First-principles data

Formula; Symmetry; System; Theory; D(E) averaged from about 0.2 eV below to about 0.2 eV above EF [states/eV per atom]
MgTiIrPt; I-4m2; (100) surface, 4.1 Å film; DFT (PBEsol); 0.643
CeCu₂Si₂; -; (100) surface slab, roughly 8 angstroms thick; r2SCAN meta-GGA; 1.469